First-principles data

ωB97M-V//ωB97X-D3(BJ) predicts that gaseous PCl2⁻ (anion of: phosphorus dichloride) has a spin multiplicity of the ground state of 1.
DFT (PBEsol) gives Ir5 cluster adsorbed on monolayer MoS₂ (lowest form found, unreacted with the surface) (remark: the same calculation in r2SCAN+rVV10 missed its lab check; rests on an intact structure that is metastable against reacting with the surface; the program warned about an electronic state) a splitting energy into 3-atom + 2-atom adsorbed clusters of 3.08 eV.
scalar-relativistic r2SCAN predicts that a pair of neutral Mn and Sr atoms in vacuum (lowest electronic state found, relative to the separate atoms) (remark: not checked against measurements) has a V(r = 2 Å) of 1.791 eV, a V(r = 2.2 Å) of 1.023 eV, a V(r = 2.4 Å) of 0.647 eV, a V(r = 2.6 Å) of 0.238 eV, a V(r = 2.8 Å) of -0.045 eV and a V(r = 3 Å) of -0.153 eV.
r2SCAN+rVV10 predicts that a T-phase (P4mm) PbTiO₃ (001) layer between two grounded Pt (001) contacts (21 cation planes thick, ending in TiO2, fcc Pt strained to fit the film, abrupt single-domain model, at the interface that the polarization points away from) (remark: not checked against measurements) has a number of contacts per unit area between film O and electrode Pt atoms of 13.3 per nm², a d_min(O_film–Pt_electrode) of 2.07 Å, an interatomic distance averaged over O(film)···Pt(electrode) contacts of 2.07 Å, a number of contacts per unit area between film Ti and electrode Pt atoms of 26.6 per nm², a d_min(Ti_film–Pt_electrode) of 3.05 Å and an interatomic distance averaged over Ti(film)···Pt(electrode) contacts of 3.05 Å.
ωB97M-V//PBE0-D3(BJ) predicts that the gas-phase reaction Al(CH3CH(CH2)CH3)2Br → Al(CH3CH(CH2)CH3)(CH3)Br + CH3CHCH2 (remark: this method missed its lab check on main-group barriers) has an enthalpy of activation at 298 K for a single step of 148.9 kJ/mol.
PBEsol (partly with r2SCAN force constants) + T-matrix and Boltzmann transport gives Zr on the C site (ZrC) in 4H-SiC (4H polytype, quasi-cubic (k) C site, charge +2, Zr relaxed off the site, no free-carrier scattering, averaged over directions) (remark: the same calculation in r2SCAN missed its lab check on dopants that give free carriers; the defect's scattering is probably a little low; rough, as it's largely extrapolated to long waves; from a small supercell, whose images affect the defect strongly) a lattice thermal conductivity (LTC) with 1 × 10^21 defects/cm^3 at T = 300 K of 38.8 W m-1 K-1.
HSE06 hybrid DFT predicts that F on O's site next to F on O's site in α-quartz SiO2 (P3221) (in its lowest form at each charge) (remark: the pair may not be bound; not checked against measurements) has a lowest eigenvalue of the elastic dipole tensor in charge state -2, with the Fermi level at the VBM (positive for lattice expansion) of -11.3 eV, an intermediate principal value of the elastic dipole tensor (positive = expansive) for charge state -2, Fermi level at the VBM of -2.0 eV and a highest elastic dipole principal value for the defect with charge -2, Fermi level at the top of the valence band (expansion positive) of 6.3 eV.
r2SCAN + Boltzmann transport predicts that fcc Ir(111) with a N coverage of 7.8 atoms/nm², randomly deposited and annealed (mean of 2 samples, 102 Å² surface cell) (remark: this method missed its lab check) has a 1 − p, with p the Fuchs specularity parameter (0 for specular reflection) of 0.839 and a surface-scattering contribution to the resistivity–thickness product per surface, thick-film limit of 4.92 μΩ cm nm.